DFT results

Q: What does RPBE on rescaled r2SCAN geometries give for N at a vacancy trap site in Re (space group P6_3/mmc) (N coordinated by 5 Re, vacancy formation energy included, N from NH3 releasing H2) (remark: not checked against measurements)?
A: The solution energy (without zero-point energy) is 3.61 eV and the solution energy (with zero-point energy from r2SCAN) is 3.21 eV.

Task: estimate the r2SCAN+rVV10//rev-vdW-DF2 result for the reaction MoCp2Cl2* → Mo(cyclo[CCHCHCHCH])CpCl2* + H* on Mo(110) precovered with 11.4 H per nm² (1.75 nm² surface supercell) (remark: the same calculation in rev-vdW-DF2 missed its lab check on clean surfaces' barriers; an adsorbed state may be short-lived).
Answer: activation barrier from the adsorbed reactant 0.93 eV

Task: estimate the DFT-r2SCAN result for an In atom (neighbours O at 2.13, 2.18, 2.20 and 2.33 Å; nearest metal Zn at 3.07 Å; 2.33 Å from the defect) with the most spin in its sphere at an O vacancy with one H 2.5 Å away (charge 0; as H on metal; the missing O was bonded to 2 In and 2 Zn; the metals nearest to the vacant site are In at 2.3 Å, Zn at 2.4 Å, Zn at 2.4 Å, In at 2.8 Å and Zn at 2.9 Å) in am-InGaZnO4 (remark: a learned potential made the glass; it may ionize in a larger cell; this form is never the stable one in HSE06).
Answer: net s spin on the atom (in its PAW sphere) 0.161 electrons, net p spin on the atom (in its PAW sphere) 0.026 electrons and net d spin on the atom (in its PAW sphere) 0.007 electrons

Q: What does DFT-r2SCAN give for a Sr_{Si} center in Si2CN4 (space group Aea2) (remark: this charge state isn't settled)?
A: The distance from the Sr atom to its nearest neighbour, N (charge +4) is 2.54 Å, the displacement of the Sr atom from the lattice site (charge +4) is 2.97 Å, the distance from the Sr atom to its nearest neighbour, N (charge +2) is 2.44 Å, the displacement of the Sr atom from the lattice site (charge +2) is 2.48 Å, the distance from the Sr atom to its nearest neighbour, N (charge -1) is 2.38 Å and the displacement of the Sr atom from the lattice site (charge -1) is 1.34 Å.

Task: estimate the PBEsol on HSE06 geometries result for the Zr_{Al}-Y_{Al} complex in 2H-AlN (charge -1, spin 1, about Cs symmetry, nucleus: Al with 4 N at 1.83 to 1.90 Å, 3.2 Å from the atom with the most spin, mean of 2 alike) (remark: sensitive to the k-mesh; the isotropic part lacks core polarization).
Answer: isotropic ²⁷Al hyperfine coupling a 13.8 MHz and axial ²⁷Al hyperfine coupling b (A∥ = a + 2b) 0.79 MHz

Task: estimate the HSE06 ΔSCF result for an added F atom (bonded to 1 Si at 1.60 Å; 0.8 Å into the amorphous SiO2 from the Si/SiO2 interface at the channel's lower face) at a Si dangling bond (backed by two Si and one O) with added F (charge 0; 0.1 Å into the amorphous SiO2 from the Si/SiO2 interface at the channel's lower face) in a stack of film of HfO2 on SiO2-covered Si(001) (remark: atoms' shifts narrowly missed their lab check; one small model of the interface).
Answer: core-level F 1s binding energy (from the valence band maximum of Si, calibrated to one measured line) 685.35 eV

Task: estimate the DFT-HSE06 result for a F_{Se} center in ordered ZnSe0.25S0.75 (space group P-43m) (chemically ordered alloy).
Answer: distance from the F atom to its nearest neighbour, Zn (charge +1) 2.06 Å, displacement of the F atom from the lattice site (charge +1) 0.42 Å, distance from the F atom to its nearest neighbour, Zn (charge -1) 1.96 Å and displacement of the F atom from the lattice site (charge -1) 1.11 Å

Task: estimate the r2SCAN+rVV10 result for planar-constrained hexagonal h-AlN with 8.33% of the cations replaced by Li and 8.33% by Ta (no applied stress, one SQS realization with cell contents Al40Li4Ta4N48) (remark: not checked against measurements).
Answer: lattice constant a 3.322 Å and lattice constant c 4.215 Å

Task: estimate the r2SCAN+rVV10 result for zinc- and tin-codoped wurtzite AlN, with 8.33% and 8.33% of cation sites occupied, respectively (no applied stress, one quasirandom Al40Zn4Sn4N48 supercell, single-domain homogeneous reversal by way of the h-BN-type structure) (remark: not checked against measurements).
Answer: switching barrier 259.9 meV per formula unit, energy of the reversed state relative to the start, with the dopants left in place 2.7 meV per formula unit and spontaneous polarization (half the charge switched along c) 131.5 μC/cm²

Q: What does DFT-HSE06 give for the Sc_{Hf}-F_{O} complex in ferroelectric orthorhombic HfO2 (charge +1, spin 1/2, on the O site with 3 Hf at a mean 2.10 Å, about C1 symmetry, nucleus: O with 4 Hf at 2.14 to 2.24 Å, 2.69 Å from the atom with the most spin) (remark: a lower, rearranged state exists; the electron may be partly the host's own)?
A: The principal ¹⁷O hyperfine value (smallest in size) is 1.10 MHz, the principal ¹⁷O hyperfine value (middle in size) is 1.12 MHz, the principal ¹⁷O hyperfine value (largest in size) is -12.7 MHz and the core-polarization part of the isotropic ¹⁷O hyperfine coupling is 3.57 MHz.

Task: estimate the ωB97M-V//ωB97X-D3(BJ) result for the gas-phase dissociation WO2(NEt2)2⁻ → WO2(NEt2) + NEt2⁻ (remark: not checked against measurements).
Answer: dissociation energy at 0 K 3.79 eV

Task: estimate the r2SCAN+rVV10//rev-vdW-DF2 result for solid Ga(C4H10NO)(tBu)2 (C4H10NO has SMILES CNCCC[O-]) (molecular crystal, space group Pbcn, 8 formula units per primitive cell) (remark: the same calculation in rev-vdW-DF2 missed its lab check on differences between like compounds).
Answer: static sublimation energy (no vibrations) 123.7 kJ/mol and sublimation enthalpy at 298 K (estimated as the static energy minus 2RT) 118.8 kJ/mol